monoclinic zirconia (No. 14), pair made of C at the O position and C at the O position, charge +2, on the O site with 3 Zr at 2.05 to 2.16 Å, atom: Zr with 5 O at 2.04 to 2.14 Å and 2 C at 2.36 to 2.38 Å, 2.4 Å from the defect by r2SCAN ΔSCF (remark: such values missed their lab check, which had only other elements) → change in zirconium 3d binding energy from its perfect-crystal value 0.37 eV, Zr 3d initial-state CLS vs. defect-free bulk 0.45 eV, screening contribution to the Zr 3d binding-energy shift with respect to the pristine crystal -0.08 eV
o-Hf0.5Zr0.5O2(100) on a-SiO2, Zr atom (bonded to 6 O at 1.97 to 2.25 Å; 2.4 Å from the defect's centre; 1.1 Å into the orthorhombic Hf0.5Zr0.5O2 from the interface) at an O vacancy (charge +2; 0.3 Å into the orthorhombic Hf0.5Zr0.5O2 from the interface) in a stack by PBEsol ΔSCF on HSE06 geometries (remark: atoms' shifts narrowly missed their lab check; one small model of the interface; the alloy is an ordered stand-in; includes a wider rearrangement of the stack; atoms move off their sites; the defect has rebonded away from its first site) → Zr 3d core-level shift relative to the same atom in the defect-free structure 0.29 eV, initial-state Zr 3d binding energy shift relative to the same atom in the defect-free structure 0.26 eV, contribution of final-state screening to the zirconium 3d XPS shift compared with the same atom without the defect 0.03 eV
amorphous Al2O3 with an amorphous ZrO2 overlayer, Zr atom (bonded to 7 O at 2.05 to 2.39 Å; 4.7 Å into the amorphous ZrO2 from the interface) in a stack by HSE06 ΔSCF (remark: atoms' shifts narrowly missed their lab check; one small model of the interface) → Zr 3d binding energy shift relative to the average inside the amorphous ZrO2 0.17 eV
HZO (HfZrO4) (No. 7), pair made of interstitial H and a native O interstitial, polar orthorhombic phase, Hf and Zr in alternate (001) planes, charge +1, on the O site with 2 Zr at 2.04 to 2.16 Å and 1 Hf at 2.13 Å, atom: Zr with 8 O at 2.10 to 2.34 Å, 2.1 Å from the defect by PBEsol ΔSCF on r2SCAN geometries (remark: such values missed their lab check, which had only other elements) → change in zirconium 3d binding energy from its perfect-crystal value 0.14 eV
TiN(001)/m-ZrO2(010)/TiN(001) (+5.5 O/nm²), Zr atom (bonded to 8 O at 2.08 to 2.51 Å; 2.1 Å from the defect's centre; 3.1 Å into the monoclinic ZrO2(010) from the electrode's outer plane) at an O vacancy (2.0 Å into the monoclinic ZrO2(010) from the electrode's outer plane) in a stack by LAK ΔSCF on r2SCAN geometries (remark: atoms' shifts narrowly missed their lab check; one small model of the interface; includes a wider rearrangement of the stack; atoms move off their sites; the defect has rebonded away from its first site; without the defect, a final state screened by an electron from the metal, up to 1 eV under the poorly screened one; a final state screened by an electron from the metal, up to 1 eV under the poorly screened one) → Zr 3d core-level shift relative to the same atom in the defect-free structure 0.09 eV